DFT results

K2AuBr3Cl (space group Amm2) | MACE-MPA-0 (machine-learned potential) | cell volume per atom: 35.4 Å³ per atom
Lu3NbO7 (space group Cmcm, #63) | B3LYP (remark: without LO-TO splitting) | highest-frequency Γ mode without LO–TO splitting: 934 cm⁻¹